Calculated properties

| compound | symmetry | theory | remark | E<sub>f</sub> [eV/atom] |
|---|---|---|---|---|
| Ba<sub>4</sub>Si<sub>2</sub>SeS<sub>7</sub> | No. 1 | rev-vdW-DF2 | doubtful: it includes the strain energy of another functional's geometry | -1.75 |
| Zr<sub>2</sub>TiMnAl<sub>3</sub> | No. 183 | r²SCAN | doubtful | -0.39 |
| Ge<sub>7</sub>C | No. 25 | SevenNet-0 (machine-learned potential) | doubtful: it relaxed to a cell whose proportions differ from the given one's by over 8% | 0.25 |
| FrAsN<sub>2</sub> | No. 227 | LDA+SOC | - | 0.10 |
| Ta3Al2 | P4/mbm | PET-MAD-S 1.6 (machine-learned potential) | - | -0.27 |
| TiNbWAl<sub>9</sub> | No. 42 | SG4 | doubtful: it includes the strain energy of another functional's geometry | -0.34 |
| BaGa2O4 | P21 | vdW-DF2 | - | -2.44 |
| CuAlBr<sub>4</sub> | No. 82 | PET-OMAD-S+D3(BJ) (machine-learned potential) | - | -1.01 |
| Zr2HgN | Cmcm | HSE06 | - | -1.13 |
| HgGa<sub>2</sub>SnAs<sub>4</sub> | No. 121 | LDA | doubtful: it includes the strain energy of another functional's geometry | -0.16 |
| Mg<sub>4</sub>NbBiN<sub>6</sub> | No. 8 | PET-OMat-S+D3(BJ) (machine-learned potential) | - | -0.63 |
| AlGaP2O8 | Cm | PBEsol | - | -2.13 |
| ZrAuZn | I4mm | HSE06 | doubtful: it includes the strain energy of another functional's geometry | -0.36 |
| Cs<sub>3</sub>Au<sub>2</sub>Br | No. 71 | r²SCAN+D3(BJ) | doubtful: it includes the strain energy of another functional's geometry | -0.89 |
| Y<sub>3</sub>ZrTi<sub>2</sub>N<sub>6</sub> | No. 12 | r²SCAN | - | -1.88 |
| ScIn3O6 | Pmn21 | HSE06 | doubtful: it includes the strain energy of another functional's geometry | -1.93 |
| Ba<sub>4</sub>Pd<sub>4</sub>TeSe<sub>3</sub> | No. 44 | SevenNet-0 (machine-learned potential) | - | -1.21 |
| MgSiAs<sub>2</sub> | No. 33 | LDA | - | -0.30 |
| La<sub>2</sub>InGe | No. 38 | AM05 | - | -0.67 |
| TiReSn<sub>2</sub>S<sub>8</sub> | No. 12 | r²SCAN+D3(BJ) | - | -0.73 |
| MgTi<sub>4</sub>InN<sub>2</sub> | No. 187 | MS-B86bl | - | -0.96 |
| PbRu<sub>2</sub>O<sub>6</sub> | No. 162 | r²SCAN | - | -1.10 |
| SnZn<sub>4</sub>Se<sub>5</sub> | No. 82 | HSE06 | - | -0.67 |
| HgPbSn<sub>2</sub>Te<sub>4</sub> | No. 10 | PBEsol | - | -0.24 |